According to r2SCAN+rVV10, La3Ge2Br2Cl [No. 12] (NSP calculation) has a formation energy from the elements of -1.73 eV per atom.

According to r2SCAN+rVV10, Zr2B2S [P63/mmc] has a formation energy from the elements of -1.39 eV per atom.

At the r2SCAN+U level, K3CoF6 [No. 225] shows a formation energy from the elements of -2.72 eV per atom.

At the B3LYP level, KOCN [R3m] shows a formation energy from the elements of -1.08 eV per atom.

At the PBEsol level, Cu2SbSe4 [No. 121] shows a formation energy from the elements of -0.09 eV per atom.

At the r2SCAN+rVV10 level, Hf2Sb3Te [Cm] shows a formation energy from the elements of -0.60 eV per atom.

At the r2SCAN+rVV10 level, CsInTe2 [No. 15] shows a formation energy from the elements of -0.92 eV per atom.

According to r2SCAN, Li5Cu5Zn6Ga4 [No. 82] has a formation energy from the elements of -0.21 eV per atom.

According to r2SCAN, Dy4Rh3Pd2Bi4 [No. 215] has a formation energy from the elements of -0.83 eV per atom.

At the r2SCAN level, Sm3TaO7 [No. 20] shows a formation energy from the elements of -3.65 eV per atom.

At the r2SCAN level, KLaNb4O12 [Pccm] shows a formation energy from the elements of -3.03 eV per atom.

According to r2SCAN, Li3Cu3Nb2S8 [No. 199] has a formation energy from the elements of -1.01 eV per atom.

At the rev-vdW-DF2 level, Lu(NO2)Cl2 [No. 38] shows a formation energy from the elements of -1.59 eV per atom.

At the r2SCAN+rVV10 level, NaAg2BiF6 [No. 225] shows a formation energy from the elements of -1.90 eV per atom.

At the r2SCAN+D4 level, MoO3 [No. 4] shows a formation energy from the elements of -2.08 eV per atom. In the lab, MoO3 (Pnma) shows a formation enthalpy of -760 kJ/mol.

According to r2SCAN, ThNiSi [I41md] has a formation energy from the elements of -0.83 eV per atom.